Calculated properties

B2 PdAl (Pm-3m, #221), +1.12% shear strain between [110] and [001]
functional: HSE
density of states within about 0.2 eV of the Fermi energy: 0.258 states/eV per atom
⟨vF⟩: 12.73 10⁵ m/s
strain energy: 0.418 meV per atom
shear stress: 0.776 GPa

Hf3W3Ge2Si (P-62m)
functional: rev-vdW-DF2
density of states within about 0.2 eV of the Fermi energy: 0.942 states/eV per atom

CrB-type YSi (Cmcm, #63), +3% biaxial strain in the (100) plane
functional: HSE
density of states within about 0.2 eV of the Fermi energy: 0.443 states/eV per atom
⟨vF⟩: 5.433 10⁵ m/s
strain energy: 22.01 meV per atom
mean in-plane stress (negative in compression): 5.082 GPa

CrSi2-type TaGe2
functional: HSE
density of states within about 0.2 eV of the Fermi energy: 0.321 states/eV per atom

Sc4Au3Cd (R-3m, #166), at 3 GPa
functional: vdW-DF3-opt2
density of states within about 0.2 eV of the Fermi energy: 0.860 states/eV per atom

MnGa2Al6 (P-62m, #189)
functional: r²SCAN
remark: doubtful
density of states within about 0.2 eV of the Fermi energy: 0.298 states/eV per atom

Ag2CuAl (Imm2)
functional: GGA-PBEsol
density of states within about 0.2 eV of the Fermi energy: 0.282 states/eV per atom
⟨vF⟩: 10.12 10⁵ m/s
direction-averaged Drude plasma frequency: 7.629 eV
mean ρ0 × λ over crystal directions: 9.647 10⁻¹⁶ Ω m²

Ag6In (C2/m, #12), on the lattice of Ag6Al
functional: SG4
density of states within about 0.2 eV of the Fermi energy: 0.273 states/eV per atom